Relaxed structures from a DFT study of a Ga vacancy near the interface of pseudomorphic Al0.25Ga0.75N on GaN(0001)

They can include metastable forms and reference structures, such as a clean host or a free molecule. Learned potentials proposed many of the starting structures, and made any amorphous part.

A periodic cell (Al40Ga279N320, charge -3), relaxed in HSE06:
639
Lattice="12.7344 11.0283 0 -12.7344 11.0283 0 0 0 25.7721" pbc="T T T"
N -0.004 1.826 0.722
N -4.788 4.596 0.724
N -1.604 4.599 0.721
N 4.791 4.598 0.718
N -6.371 7.348 0.676
N -3.19 7.358 0.721
N -0.015 7.371 0.676
N 3.193 7.368 0.718
N 6.371 7.356 0.676
N -11.142 10.101 0.721
N -7.96 10.094 0.725
N -4.779 10.109 0.72
N -1.604 10.12 0.725
N 1.592 10.112 0.717
N 4.779 10.118 0.723
N 7.963 10.109 0.72
N 11.138 10.097 0.723
N -9.544 12.846 0.676
N -6.368 12.867 0.717
N -3.187 12.871 0.676
N -0.002 12.87 0.719
N 3.183 12.868 0.675
N 6.368 12.872 0.72
N 9.549 12.865 0.674
N -4.77 15.625 0.724
N -1.587 15.622 0.721
N 1.589 15.62 0.72
N 4.772 15.621 0.721
N -3.183 18.379 0.721
N 0 18.375 0.676
N 3.181 18.377 0.721
N 1.588 4.595 0.962
Ga -3.176 3.676 1.327
Ga 0.025 3.691 1.31
Ga 3.155 3.686 1.283
Ga -4.777 6.435 1.337
Ga -1.576 6.431 1.327
Ga 1.585 6.406 1.283
Ga 4.766 6.429 1.325
Ga -6.369 9.182 1.339
Ga -3.186 9.189 1.349
Ga -0.003 9.18 1.33
Ga 3.183 9.182 1.34
Ga 6.366 9.184 1.334
Ga 1.595 11.943 1.332
Ga -11.138 11.963 1.327
Ga -7.972 11.951 1.33
Ga -4.779 11.953 1.333
Ga -1.602 11.953 1.339
Ga 4.773 11.951 1.337
Ga 7.97 11.953 1.333
Ga 11.147 11.953 1.327
Ga -6.378 14.709 1.341
Ga -3.187 14.701 1.339
Ga 3.182 14.696 1.339
Ga -4.786 17.464 1.336
Ga -1.589 17.464 1.338
Ga 1.585 17.463 1.339
Ga 4.779 17.463 1.339
Ga 0.001 20.215 1.336
Ga -9.554 9.191 1.35
Ga 9.55 9.189 1.351
Ga -0.001 14.702 1.351
Ga 6.368 14.706 1.352
N -3.196 3.673 3.299
N -0.035 3.656 3.327
N 3.217 3.653 3.314
N -4.78 6.434 3.302
N -1.595 6.437 3.301
N 4.779 6.437 3.3
N 1.588 6.476 3.314
N -9.552 9.185 3.31
N -6.367 9.183 3.302
N -3.187 9.193 3.309
N -0.006 9.201 3.3
N 3.187 9.203 3.306
N 6.368 9.19 3.3
N 9.548 9.186 3.309
N -11.141 11.943 3.301
N -7.955 11.937 3.3
N -4.773 11.948 3.299
N 7.958 11.948 3.299
N 11.134 11.938 3.298
N -1.596 11.955 3.302
N 1.592 11.953 3.298
N 4.774 11.954 3.301
N -6.357 14.703 3.307
N -3.18 14.704 3.302
N 0 14.705 3.309
N 3.181 14.703 3.301
N 6.361 14.705 3.31
N -4.776 17.463 3.301
N -1.59 17.461 3.301
N 1.589 17.46 3.301
N 4.775 17.461 3.301
N -0.001 20.212 3.301
Ga 1.593 4.597 3.818
Ga -0.004 1.839 3.923
Ga -4.775 4.595 3.927
Ga -1.593 4.592 3.923
Ga 4.772 4.591 3.921
Ga -3.18 7.35 3.926
Ga -6.366 7.35 3.934
Ga 0.003 7.355 3.925
Ga 3.178 7.354 3.921
Ga 6.361 7.35 3.928
Ga -11.145 10.114 3.926
Ga -7.958 10.108 3.928
Ga -4.778 10.11 3.928
Ga -1.593 10.112 3.927
Ga 1.59 10.108 3.923
Ga 4.775 10.111 3.926
Ga 7.957 10.11 3.928
Ga 11.142 10.109 3.927
Ga -9.548 12.869 3.925
Ga -6.371 12.867 3.924
Ga -3.187 12.868 3.933
Ga -0.001 12.864 3.929
Ga 3.182 12.865 3.933
Ga 6.368 12.866 3.929
Ga 9.553 12.868 3.926
Ga -4.777 15.623 3.927
Ga -1.593 15.624 3.932
Ga 1.591 15.623 3.932
Ga 4.773 15.623 3.932
Ga -3.187 18.378 3.93
Ga -0.001 18.381 3.934
Ga 3.182 18.379 3.931
N -0.002 1.829 5.894
N -4.779 4.595 5.892
N -1.601 4.599 5.894
N 1.591 4.596 5.852
N 4.782 4.599 5.893
N -6.37 7.351 5.895
N -3.189 7.355 5.891
N -0.008 7.359 5.896
N 3.189 7.358 5.893
N 6.37 7.355 5.893
N -11.144 10.104 5.892
N -7.959 10.106 5.892
N -4.778 10.11 5.892
N -1.595 10.113 5.892
N 1.59 10.113 5.89
N 4.776 10.113 5.891
N 7.958 10.11 5.891
N 11.141 10.106 5.892
N -9.551 12.858 5.896
N -6.367 12.865 5.89
N -3.185 12.868 5.894
N -0.001 12.867 5.892
N 3.182 12.868 5.894
N 6.366 12.867 5.892
N 9.549 12.866 5.892
N -4.773 15.624 5.892
N -1.592 15.623 5.893
N 1.591 15.623 5.893
N 4.772 15.623 5.894
N -3.183 18.379 5.893
N -0.001 18.378 5.895
N 3.182 18.377 5.893
Ga -3.183 3.677 6.519
Ga 0.008 3.682 6.49
Ga 3.174 3.682 6.491
Ga -4.775 6.433 6.521
Ga -1.593 6.434 6.516
Ga 1.591 6.424 6.491
Ga 4.774 6.434 6.516
Ga -9.552 9.19 6.521
Ga -6.368 9.19 6.521
Ga -3.185 9.191 6.52
Ga -0.001 9.19 6.518
Ga 3.183 9.189 6.517
Ga 6.366 9.191 6.519
Ga 9.55 9.19 6.521
Ga -11.144 11.947 6.517
Ga -7.961 11.947 6.518
Ga -4.779 11.948 6.52
Ga -1.593 11.947 6.522
Ga 1.59 11.946 6.521
Ga 4.775 11.947 6.521
Ga 7.959 11.948 6.52
Ga 11.143 11.947 6.518
Ga -6.37 14.705 6.518
Ga -3.186 14.705 6.522
Ga -0.001 14.704 6.524
Ga 3.182 14.704 6.524
Ga 6.367 14.705 6.522
Ga -4.777 17.461 6.52
Ga -1.593 17.461 6.523
Ga 1.591 17.461 6.524
Ga 4.774 17.461 6.524
Ga -0.001 20.219 6.521
N -3.187 3.675 8.48
N -0.001 3.676 8.468
N 3.182 3.676 8.466
N -4.777 6.433 8.482
N -1.595 6.435 8.479
N 1.591 6.433 8.466
N 4.776 6.435 8.479
N -9.552 9.188 8.484
N -6.368 9.19 8.482
N -3.185 9.191 8.483
N -0.001 9.194 8.48
N 3.183 9.194 8.482
N 6.366 9.192 8.48
N 9.549 9.189 8.483
N -11.144 11.944 8.48
N -7.958 11.945 8.48
N -4.776 11.947 8.481
N -1.592 11.949 8.482
N 1.59 11.949 8.482
N 4.774 11.949 8.482
N 7.956 11.947 8.481
N 11.139 11.945 8.48
N -6.366 14.703 8.482
N -3.184 14.705 8.482
N -0.001 14.705 8.486
N 3.182 14.705 8.483
N 6.365 14.705 8.485
N -4.775 17.461 8.481
N -1.593 17.461 8.483
N 1.591 17.46 8.483
N 4.774 17.461 8.483
N -0.001 20.217 8.481
Ga -0.001 1.84 9.103
Ga -4.775 4.596 9.114
Ga -1.591 4.595 9.103
Ga 1.592 4.596 9.097
Ga 4.77 4.595 9.103
Ga 3.18 7.349 9.103
Ga -6.368 7.352 9.113
Ga -3.184 7.351 9.112
Ga 0.002 7.351 9.101
Ga 6.365 7.352 9.11
Ga -11.145 10.111 9.113
Ga -7.959 10.11 9.113
Ga -4.777 10.11 9.114
Ga -1.592 10.11 9.113
Ga 1.59 10.11 9.112
Ga 4.775 10.11 9.113
Ga 7.956 10.11 9.113
Ga 11.143 10.11 9.113
Ga -9.552 12.87 9.101
Ga -6.368 12.865 9.112
Ga -3.185 12.866 9.113
Ga -0.001 12.865 9.116
Ga 3.182 12.866 9.113
Ga 6.366 12.865 9.115
Ga 9.55 12.866 9.11
Ga -4.776 15.624 9.114
Ga -1.594 15.624 9.117
Ga 1.592 15.624 9.118
Ga 4.773 15.624 9.117
Ga -3.185 18.379 9.115
Ga -0.001 18.381 9.114
Ga 3.183 18.379 9.116
N -0.002 1.835 11.065
N -4.775 4.597 11.072
N -1.596 4.596 11.065
N 1.593 4.597 11.06
N 4.772 4.596 11.065
N -6.369 7.352 11.068
N -3.186 7.35 11.071
N -0.001 7.353 11.06
N 3.182 7.351 11.065
N 6.367 7.353 11.066
N -11.146 10.109 11.072
N -7.958 10.11 11.072
N -4.779 10.111 11.073
N -1.591 10.112 11.072
N 1.588 10.112 11.071
N 4.777 10.112 11.072
N 7.956 10.111 11.072
N 11.144 10.11 11.072
N -9.551 12.866 11.06
N -6.367 12.863 11.071
N -3.184 12.867 11.068
N -0.001 12.864 11.075
N 3.182 12.867 11.069
N 6.366 12.864 11.073
N 9.549 12.866 11.066
N -4.773 15.625 11.072
N -1.595 15.625 11.075
N 1.593 15.624 11.076
N 4.771 15.625 11.075
N -3.184 18.378 11.073
N -0.001 18.379 11.069
N 3.182 18.376 11.075
Ga -3.183 3.674 11.706
Ga 0 3.677 11.689
Ga 3.181 3.675 11.701
Ga -4.778 6.434 11.71
Ga -1.59 6.434 11.703
Ga 1.589 6.434 11.701
Ga 4.775 6.434 11.703
Ga -9.552 9.191 11.699
Ga -6.368 9.188 11.711
Ga -3.185 9.191 11.698
Ga -0.001 9.187 11.706
Ga 3.182 9.189 11.695
Ga 6.366 9.188 11.71
Ga 9.55 9.191 11.699
Ga -11.142 11.95 11.703
Ga -7.963 11.949 11.706
Ga -4.775 11.949 11.711
Ga -1.595 11.948 11.712
Ga 1.593 11.948 11.712
Ga 4.773 11.948 11.712
Ga 7.96 11.948 11.71
Ga 11.141 11.949 11.706
Ga -6.37 14.705 11.695
Ga -3.185 14.702 11.712
Ga -0.001 14.704 11.703
Ga 3.183 14.702 11.714
Ga 6.367 14.704 11.7
Ga -4.779 17.463 11.71
Ga -1.591 17.463 11.713
Ga 1.589 17.462 11.713
Ga 4.776 17.463 11.713
Ga -0.001 20.216 11.71
N -0.001 3.676 13.635
N -9.551 9.189 13.645
N -3.185 9.191 13.645
N 3.183 9.191 13.642
N 9.549 9.19 13.646
N -6.368 14.704 13.641
N -0.001 14.704 13.65
N 6.366 14.704 13.647
N -3.186 3.641 13.665
N 3.183 3.641 13.659
N -4.808 6.451 13.669
N -1.563 6.451 13.662
N 1.561 6.451 13.659
N 4.805 6.451 13.663
N -6.368 9.155 13.67
N -0.001 9.157 13.665
N 6.367 9.156 13.668
N -11.113 11.964 13.663
N -7.99 11.964 13.665
N -4.746 11.965 13.67
N -1.623 11.965 13.671
N 1.621 11.966 13.671
N 4.744 11.965 13.671
N 7.987 11.964 13.669
N 11.111 11.964 13.665
N -3.184 14.669 13.671
N 3.182 14.67 13.674
N -4.806 17.479 13.669
N -1.563 17.478 13.672
N 1.56 17.478 13.673
N 4.804 17.478 13.672
N -0.002 20.183 13.669
Ga -0.001 1.841 14.284
Ga -4.777 4.594 14.289
Ga -1.59 4.594 14.284
Ga 1.589 4.595 14.281
Ga 4.774 4.594 14.284
Al -6.368 7.353 14.277
Ga -3.184 7.354 14.287
Al 0 7.352 14.269
Ga 3.182 7.353 14.284
Al 6.365 7.352 14.273
Ga -11.142 10.109 14.287
Ga -7.962 10.109 14.289
Ga -4.775 10.109 14.291
Ga -1.594 10.108 14.29
Ga 1.592 10.107 14.288
Ga 4.772 10.107 14.29
Ga 7.959 10.108 14.291
Ga 11.14 10.109 14.289
Al -9.552 12.868 14.269
Ga -6.369 12.869 14.288
Al -3.185 12.866 14.278
Ga -0.001 12.867 14.293
Al 3.183 12.866 14.278
Ga 6.367 12.868 14.292
Al 9.55 12.867 14.272
Ga -4.78 15.622 14.29
Ga -1.592 15.622 14.293
Ga 1.589 15.622 14.294
Ga 4.777 15.622 14.293
Ga -3.186 18.383 14.292
Al -0.001 18.381 14.278
Ga 3.183 18.383 14.292
N -0.001 1.873 16.232
N -4.807 4.578 16.241
N -1.563 4.578 16.232
N 1.561 4.578 16.228
N 4.805 4.578 16.233
N -6.369 7.352 16.169
N -3.187 7.389 16.238
N -0.001 7.354 16.157
N 3.183 7.388 16.233
N 6.368 7.354 16.163
N -11.113 10.089 16.238
N -7.991 10.091 16.241
N -4.747 10.093 16.244
N -1.624 10.092 16.241
N 1.621 10.092 16.239
N 4.745 10.092 16.241
N 7.989 10.092 16.244
N 11.111 10.091 16.241
N -9.551 12.866 16.157
N -6.368 12.902 16.238
N -3.185 12.866 16.169
N -0.001 12.901 16.246
N 3.182 12.866 16.171
N 6.367 12.901 16.245
N 9.549 12.866 16.162
N -4.807 15.606 16.241
N -1.563 15.605 16.246
N 1.56 15.605 16.247
N 4.805 15.605 16.246
N -3.184 18.416 16.244
N -0.001 18.38 16.17
N 3.182 18.415 16.245
Al 0.001 3.678 16.843
Ga 3.18 3.67 16.85
Ga -1.584 6.438 16.846
Ga 1.583 6.435 16.85
Ga 4.78 6.437 16.849
Al -9.552 9.192 16.849
Al -3.185 9.19 16.849
Al 3.182 9.188 16.847
Ga -11.135 11.953 16.846
Al -6.371 14.705 16.846
Ga -3.182 3.668 16.851
Ga -4.782 6.437 16.854
Ga -6.369 9.183 16.855
Ga -0.001 9.179 16.852
Ga 6.366 9.181 16.854
Al 9.55 9.191 16.85
Ga -1.602 11.95 16.856
Ga 1.598 11.948 16.857
Ga 4.768 11.95 16.856
Ga -7.969 11.954 16.851
Ga -4.772 11.953 16.856
Ga 7.968 11.953 16.856
Ga 11.135 11.954 16.851
Ga -3.187 14.696 16.855
Al -0.002 14.703 16.851
Ga 3.183 14.694 16.856
Al 6.368 14.704 16.851
Ga -4.786 17.466 16.854
Ga -1.586 17.466 16.855
Ga 1.583 17.466 16.855
Ga 4.783 17.466 16.855
Ga -0.001 20.212 16.854
N 0 3.677 18.72
N -9.552 9.189 18.735
N -3.186 9.192 18.735
N 3.182 9.193 18.73
N 9.551 9.19 18.737
N -6.368 14.703 18.73
N -0.001 14.703 18.74
N 6.367 14.704 18.738
N -3.186 3.637 18.796
N 3.182 3.639 18.789
N -4.809 6.452 18.804
N -1.563 6.456 18.787
N 1.558 6.453 18.789
N 4.81 6.454 18.79
N -6.369 9.152 18.806
N -0.001 9.155 18.798
N 6.367 9.154 18.804
N -11.109 11.962 18.787
N -7.992 11.965 18.798
N -4.747 11.967 18.807
N -1.627 11.966 18.807
N 1.623 11.964 18.808
N 4.743 11.966 18.807
N 7.993 11.967 18.807
N 11.108 11.965 18.796
N -3.186 14.667 18.806
N 3.183 14.666 18.808
N -4.809 17.481 18.804
N -1.56 17.48 18.807
N 1.558 17.479 18.808
N 4.807 17.479 18.807
N -0.001 20.181 18.804
Ga 0.004 1.85 19.413
Ga -4.776 4.59 19.422
Ga -1.58 4.594 19.413
Ga 1.585 4.592 19.436
Ga 4.774 4.593 19.422
Al 0.001 7.348 19.414
Al -6.366 7.352 19.416
Ga -3.179 7.359 19.42
Ga 3.18 7.354 19.422
Al 6.361 7.351 19.416
Ga -11.136 10.112 19.419
Ga -7.969 10.111 19.422
Ga -4.77 10.106 19.42
Ga -1.598 10.101 19.422
Ga 1.598 10.096 19.424
Ga 4.764 10.1 19.421
Ga 7.965 10.106 19.42
Ga 11.136 10.112 19.422
Al -9.555 12.871 19.414
Ga -6.376 12.879 19.424
Al -3.188 12.866 19.418
Ga -0.002 12.87 19.42
Al 3.183 12.862 19.418
Ga 6.369 12.874 19.42
Al 9.557 12.87 19.42
Ga -4.791 15.618 19.42
Ga -1.588 15.618 19.419
Ga 1.583 15.618 19.418
Ga 4.784 15.618 19.418
Ga -3.187 18.389 19.419
Al -0.002 18.383 19.416
Ga 3.183 18.391 19.418
N 0.006 1.862 21.341
N -1.569 4.59 21.341
N 4.813 4.587 21.349
N -6.37 7.35 21.301
N -0.014 7.355 21.279
N 3.194 7.392 21.349
N 6.372 7.357 21.298
N -9.557 12.855 21.278
N -3.188 12.868 21.302
N 3.182 12.864 21.303
N 9.557 12.87 21.303
N -0.001 18.377 21.302
N -4.808 4.576 21.37
N 1.556 4.576 21.359
N -3.191 7.394 21.368
N -11.111 10.083 21.368
N -7.994 10.088 21.37
N -4.748 10.094 21.372
N -1.628 10.093 21.371
N 1.622 10.086 21.373
N 4.744 10.093 21.37
N 7.993 10.093 21.372
N 11.11 10.09 21.37
N -6.375 12.906 21.373
N -0.001 12.902 21.373
N 6.369 12.904 21.372
N -4.809 15.605 21.369
N -1.56 15.603 21.372
N 1.558 15.602 21.372
N 4.806 15.603 21.371
N -3.183 18.417 21.371
N 3.182 18.414 21.371
Ga -3.16 3.676 22
Al 0.002 3.678 22.018
Ga 3.164 3.675 22.047
Ga -4.779 6.436 21.98
Ga -1.573 6.434 21.982
Ga 1.58 6.42 22.047
Ga 4.771 6.433 21.982
Al -9.553 9.192 21.981
Ga -6.373 9.183 21.98
Al -3.186 9.19 21.982
Ga -0.001 9.157 21.995
Al 3.181 9.172 21.993
Ga 6.366 9.18 21.982
Al 9.553 9.193 21.981
Ga -1.605 11.948 21.981
Ga 1.598 11.94 21.984
Ga 4.77 11.947 21.982
Ga -11.134 11.965 21.981
Ga -7.989 11.966 21.995
Ga -4.78 11.957 21.984
Ga 7.978 11.958 21.983
Ga 11.154 11.968 22
Al -6.388 14.713 21.993
Ga -3.192 14.697 21.982
Al -0.002 14.701 21.98
Ga 3.183 14.691 21.979
Al 6.372 14.706 21.981
Ga -4.79 17.466 21.981
Ga -1.586 17.466 21.979
Ga 1.582 17.466 21.979
Ga 4.784 17.465 21.98
Ga 0 20.215 21.98
N -0.19 3.567 23.793
N 3.373 3.516 23.875
N -3.226 3.643 23.942
N -4.817 6.454 23.934
N -1.571 6.466 23.93
N 4.82 6.461 23.929
N 1.548 6.682 23.875
N -6.365 9.134 23.934
N -9.554 9.175 23.873
N -3.197 9.197 23.873
N -0.039 9.198 23.942
N 3.213 9.23 23.875
N 6.375 9.156 23.936
N 9.548 9.177 23.872
N -11.106 11.949 23.93
N -7.976 11.912 23.941
N 11.094 11.925 23.942
N -4.744 11.968 23.937
N -1.637 11.985 23.934
N 1.624 11.971 23.936
N 4.749 11.982 23.936
N 7.993 11.967 23.936
N -6.323 14.711 23.875
N -3.172 14.671 23.935
N 0.002 14.704 23.872
N 3.179 14.664 23.935
N 6.353 14.709 23.872
N -4.805 17.484 23.935
N -1.556 17.478 23.935
N 1.555 17.474 23.935
N 4.805 17.477 23.936
N 0 20.167 23.935
Ga 0.015 1.893 24.525
Ga -4.783 4.593 24.536
Ga -1.536 4.582 24.525
Ga 4.735 4.579 24.519
Al -6.365 7.346 24.546
Ga 3.149 7.33 24.519
Al 6.356 7.349 24.543
Ga -3.176 7.353 24.533
Al 0.02 7.351 24.532
Ga -11.14 10.117 24.533
Ga -7.961 10.089 24.539
Ga -4.779 10.109 24.534
Ga -1.612 10.121 24.538
Ga 1.596 10.084 24.524
Ga 4.776 10.114 24.537
Ga 7.968 10.108 24.534
Ga 11.136 10.101 24.536
Al -9.544 12.886 24.532
Ga -6.39 12.884 24.525
Al -3.193 12.874 24.544
Ga -0.002 12.866 24.533
Al 3.183 12.862 24.543
Ga 6.374 12.878 24.534
Al 9.567 12.875 24.537
Ga -4.778 15.623 24.538
Ga -1.585 15.619 24.536
Ga 1.586 15.617 24.536
Ga 4.775 15.618 24.536
Ga -3.188 18.382 24.536
Al 0 18.379 24.545
Ga 3.18 18.383 24.537
